{"formula": "ZnBeTeSe", "sg": "Pmc2₁", "xc": "M06", "calculated band gap [eV]": 3.2}
{"formula": "LaCu2Sn3", "sg": "P6/mmm", "case": "on the lattice of LaCu2Ga3", "xc": "SG4", "calculated band gap [eV]": 0.0}